First-principles data

formula	symmetry	case	functional	remark	Fermi contact hyperfine parameter a of ¹¹⁵In [MHz]	axial hyperfine parameter b for indium-115 (with A∥ = a + 2b) [MHz]
bixbyite In2O3	Ia-3	N on O's site next to Si on In's site, charge +3, spin 1/2, on the In site with 6 O at a mean 2.19 Å, about C1 symmetry, nucleus: In with 6 O at 2.11 to 2.35 Å, 3.22 Å from the atom with the most spin	DD-PBE0 on HSE06 geometries	the isotropic part lacks core polarization	41.2	5.32
InGaZnO₄	P2/m, monoclinic	Al incorporated on the Ga sublattice paired with a Ga vacancy defect, Ga and Zn ordered in rows, charge -2, spin 1/2, about Cs symmetry, nucleus: In with 6 O at 2.15 to 2.23 Å, 4.4 Å from the atom with the most spin, mean of 2 alike	r2SCAN on HSE06 geometries	the isotropic part lacks core polarization	-14.0	0.54